First-principles data

Task: estimate the a learned potential, Reuss's bound at 300 K, on a structure that the potential relaxed and DFT didn't result for hexagonal Rh₃GdB₂ (space group P6/mmm).
Answer: Reuss bulk modulus at 300 K from a machine-learning interatomic potential 213.3 GPa

Task: estimate the a learned potential, Reuss's bound at 300 K, on a structure that the potential relaxed and DFT didn't result for cubic Cu₃NiP₂ (space group Pn3̄m).
Answer: Reuss bulk modulus at 300 K from a machine-learning interatomic potential 128.1 GPa

Q: What does a learned potential, Reuss's bound at 300 K, on a structure that the potential relaxed and DFT didn't give for cubic CuLiK₂F₆ (space group Fm3̄m)?
A: The Reuss bulk modulus at 300 K from a machine-learning interatomic potential is 50.1 GPa.

Q: What does a learned potential, Reuss's bound at 300 K, on a structure that the potential relaxed and DFT didn't give for orthorhombic SnNbTa (space group Cmcm)?
A: The Reuss bulk modulus at 300 K from a machine-learning interatomic potential is 166.1 GPa.

Q: What does a learned potential, Reuss's bound at 300 K, on a structure that the potential relaxed and DFT didn't give for cubic MgKBS₃ (space group P2₁3)?
A: The Reuss bulk modulus at 300 K from a machine-learning interatomic potential is 30 GPa.

Q: What does a learned potential, Reuss's bound at 300 K, on a structure that the potential relaxed and DFT didn't give for tetragonal SnRuMg (space group P4/nmm)?
A: The Reuss bulk modulus at 300 K from a machine-learning interatomic potential is 80 GPa.

Q: What does PET-OMAD, Reuss's bound at 300 K (on a structure that the potential relaxed and DFT didn't) give for hexagonal PbHgSr (space group P6₃mc)?
A: The Reuss bulk modulus at 300 K from a machine-learning interatomic potential is 28 GPa.

Q: What does PET-OMat, Reuss's bound at 300 K, on a structure that the potential relaxed and DFT didn't give for orthorhombic Co₂MgLuB₈ (space group Amm2)?
A: The Reuss bulk modulus at 300 K from a machine-learning interatomic potential is 192.7 GPa.

Task: estimate the a learned potential, Reuss's bound at 300 K, on a structure that the potential relaxed and DFT didn't result for tetragonal Cu₂S.
Answer: Reuss bulk modulus at 300 K from a machine-learning interatomic potential 88.2 GPa

Task: estimate the a learned potential, Reuss's bound at 300 K, on a structure that the potential relaxed and DFT didn't result for cubic Ce₃Te₄ (space group I4̄3d).
Answer: Reuss bulk modulus at 300 K from a machine-learning interatomic potential 56.1 GPa

Q: What does PET-OMAD, Reuss's bound at 300 K (on a structure that the potential relaxed and DFT didn't) give for hexagonal Zr₂PN (space group P6₃/mmc)?
A: The Reuss bulk modulus at 300 K from a machine-learning interatomic potential is 166 GPa.

Q: What does a learned potential, Reuss's bound at 300 K, on a structure that the potential relaxed and DFT didn't give for LiNi3O4 (space group Pm-3m)?
A: The Reuss bulk modulus at 300 K from a machine-learning interatomic potential is 188.7 GPa.

Task: estimate the a learned potential, Reuss's bound at 300 K, on a structure that the potential relaxed and DFT didn't result for monoclinic Ag₂Pd₄MgPr₂ (space group C2/m).
Answer: Reuss bulk modulus at 300 K from a machine-learning interatomic potential 89.7 GPa

Q: What does a learned potential, Reuss's bound at 300 K, on a structure that the potential relaxed and DFT didn't give for orthorhombic Ni₃MgCa₂N₃ (space group Amm2)?
A: The Reuss bulk modulus at 300 K from a machine-learning interatomic potential is 101.8 GPa.

Task: estimate the a learned potential, Reuss's bound at 300 K, on a structure that the potential relaxed and DFT didn't result for tetragonal OsZr₁₁Sb₄ (space group I422).
Answer: Reuss bulk modulus at 300 K from a machine-learning interatomic potential 113.8 GPa

Q: What does a learned potential, Reuss's bound at 300 K, on a structure that the potential relaxed and DFT didn't give for orthorhombic PdLaGe (space group Imm2)?
A: The Reuss bulk modulus at 300 K from a machine-learning interatomic potential is 88.4 GPa.

Task: estimate the a learned potential, Reuss's bound at 300 K, on a structure that the potential relaxed and DFT didn't result for PrPd2Hg4Tl3 (space group I4/mmm).
Answer: Reuss bulk modulus at 300 K from a machine-learning interatomic potential 64.8 GPa

Task: estimate the a learned potential, Reuss's bound at 300 K, on a structure that the potential relaxed and DFT didn't result for tetragonal Cd₄Pt₄Pd (space group I4/mmm).
Answer: Reuss bulk modulus at 300 K from a machine-learning interatomic potential 158.2 GPa

Q: What does a learned potential, Reuss's bound at 300 K, on a structure that the potential relaxed and DFT didn't give for Ir5Zn2GeB2 (space group P4/mbm)?
A: The Reuss bulk modulus at 300 K from a machine-learning interatomic potential is 252.4 GPa.

Q: What does PET-OMAD, Reuss's bound at 300 K (on a structure that the potential relaxed and DFT didn't) give for trigonal MgF₂ (space group P3̄1m)?
A: The Reuss bulk modulus at 300 K from a machine-learning interatomic potential is 93 GPa.
When MgF2 (rutile, P42/mnm) is measured, the bulk modulus is 101.5 GPa (single crystal, 293 K, adiabatic, Hill average from single-crystal constants, ultrasonic pulse).

Task: estimate the a learned potential, Reuss's bound at 300 K, on a structure that the potential relaxed and DFT didn't result for rhombohedral perovskite AlPrO₃.
Answer: Reuss bulk modulus at 300 K from a machine-learning interatomic potential 201.1 GPa

Task: estimate the a learned potential, Reuss's bound at 300 K, on a structure that the potential relaxed and DFT didn't result for monoclinic Cu₂Li₃SbO₆ (space group C2/c).
Answer: Reuss bulk modulus at 300 K from a machine-learning interatomic potential 87.1 GPa

Q: What does a learned potential, Reuss's bound at 300 K, on a structure that the potential relaxed and DFT didn't give for tetragonal BeTc₂LaSi₂ (space group P4/mmm)?
A: The Reuss bulk modulus at 300 K from a machine-learning interatomic potential is 133.7 GPa.

Task: estimate the a learned potential, Reuss's bound at 300 K, on a structure that the potential relaxed and DFT didn't result for cubic Al₂Ru₃La₅ (space group I2₁3).
Answer: Reuss bulk modulus at 300 K from a machine-learning interatomic potential 73.1 GPa

Task: estimate the a learned potential, Reuss's bound at 300 K, on a structure that the potential relaxed and DFT didn't result for TaPdAu (space group Pnma).
Answer: Reuss bulk modulus at 300 K from a machine-learning interatomic potential 214.2 GPa

Q: What does PET-OMAD, Reuss's bound at 300 K (on a structure that the potential relaxed and DFT didn't) give for trigonal Nb₂C (space group P3̄m1)?
A: The Reuss bulk modulus at 300 K from a machine-learning interatomic potential is 184 GPa.

Q: What does PET-OMat, Reuss's bound at 300 K (on a structure that the potential relaxed and DFT didn't) give for tetragonal AcB₂C₂ (space group P4/mbm)?
A: The Reuss bulk modulus at 300 K from a machine-learning interatomic potential is 139 GPa.

Task: estimate the PET-OMat, Reuss's bound at 300 K (on a structure that the potential relaxed and DFT didn't) result for cubic Ho₃CaC (space group Pm3̄m).
Answer: Reuss bulk modulus at 300 K from a machine-learning interatomic potential 51 GPa

Task: estimate the PET-OMAD, Reuss's bound at 300 K (on a structure that the potential relaxed and DFT didn't) result for marcasite-type RuP₂ (space group Pnnm).
Answer: Reuss bulk modulus at 300 K from a machine-learning interatomic potential 174 GPa

Task: estimate the a learned potential, Reuss's bound at 300 K, on a structure that the potential relaxed and DFT didn't result for Hf3Ir2Si3 (space group Cmcm).
Answer: Reuss bulk modulus at 300 K from a machine-learning interatomic potential 198.9 GPa

Task: estimate the a learned potential, Reuss's bound at 300 K, on a structure that the potential relaxed and DFT didn't result for Ni4BeB4 (space group C2/c).
Answer: Reuss bulk modulus at 300 K from a machine-learning interatomic potential 226.8 GPa

Task: estimate the PET-OMAD, Reuss's bound at 300 K (on a structure that the potential relaxed and DFT didn't) result for tetragonal Bi₂TlNa (space group P4/mmm).
Answer: Reuss bulk modulus at 300 K from a machine-learning interatomic potential 31 GPa